Na2SrOsO6 [Fm-3m]
functional: DD-r2SCANH
calculated band gap Eg: 2.76 eV

Zr2TiS3Se3 [R3]
functional: PBEsol+DMFT
largest paramagnetic-state d-shell local moment at long times: 0.018 μB
largest equal-time local magnetic moment of any d shell: 1.439 μB

Pb2Hg4Se3S3 [P1]
functional: r2SCAN
remark: without LO-TO splitting
ω_max(Γ): 266 1/cm

LaCuOS [Cmme]
functional: PBEsol
remark: without LO-TO splitting
ω_max(Γ): 468 1/cm

LaScP2 [P4/mmm]
functional: r2SCAN
N(E) within ~0.2 eV of EF: 0.077 states/eV per atom

SrO2 [Cmcm], -3% axial strain in the [100] direction
functional: HSE06+BSE
lowest direct exciton binding energy: 2.543 eV

BePbGe2P4 [I-4]
functional: r2SCAN
volume per atom: 21.5 Å³/atom

LaOsSi3 [I4mm], -1% equibiaxial strain in (001)
functional: r2SCAN
a-axis length: 4.240 angstrom
cell length c: 10.08 angstrom
D_calc: 7.575 g/cm3
mean NN distance: 2.516 angstrom
minimum first-shell distance around Os: 2.365 angstrom
longest Os bond length in the first coordination shell: 2.375 angstrom

CrFe4Pd [F-43m]
functional: HSE06
min. optical phonon freq. at Γ (imag. as negative): -253.9 1/cm

Ca3LaFe4C4 [I4mm]
functional: PBEsol
volume per atom: 15.9 Å³/atom

V2WMo [Fm-3m], at 6 GPa
functional: r2SCAN
volume per atom: 14.0 Å³/atom

Sn2TiS3Se3 [P3m1]
functional: RPA@r2SCAN
heat of formation: -0.78 eV per atom